Simulation summary

| Compound | Case | Functional | Remark | Result |
|---|---|---|---|---|
| the reaction Rh(MeCp)(chd)* → Rh(cyclo[C(CH2)CHCHCHCH])(chd)* + H* on Rh(100) | chd: 1,3-cyclohexadiene | harmonic transition-state theory on rev-vdW-DF2 | this method missed its lab check on barriers | log10 of the probability of reaction per surface impingement from the gas at 300 °C 0.0 |
| Cl dissociation step Mo((CH3)3CN)2Cl2* → Mo((CH3)3CN)2Cl* + Cl* on molybdenum(110) at an Zn precoverage of 14.3 nm⁻² | supercell area of 1.75 nm² | harmonic transition-state theory on optB88-vdW//rev-vdW-DF2 | the same calculation in rev-vdW-DF2 missed its lab check on clean surfaces' barriers; may be too fast, as any rise to the separated fragments isn't counted | log10 of the probability of reaction per surface impingement from the gas at 300 °C 0.0 |
| the reaction Ru(EtCp)2* → Ru(EtCp)* + (EtCp)* on Ru(10-15) precovered with 11.8 H per nm² | 1.69 nm² cell | harmonic transition-state theory on optB88-vdW//rev-vdW-DF2 | the same calculation in rev-vdW-DF2 missed its lab check on clean surfaces' barriers; may be too fast, as any rise to the separated fragments isn't counted | log10 γ (reaction probability per gas-phase collision with the surface, no blocking by the layer, 300 °C) 0.0 |
| dissociation of adsorbed HCOOH into adsorbed COOH and H on the Ir(111) surface precovered with 1.9 MeCp ligands per nm² | supercell area of 1.61 nm² | harmonic transition-state theory on rev-vdW-DF2 | this method missed its lab check on clean surfaces' barriers; any barrier to entering the layer is left out | log10 γ (reaction probability per gas-phase collision with the surface, no blocking by the layer, 300 °C) -2.6 |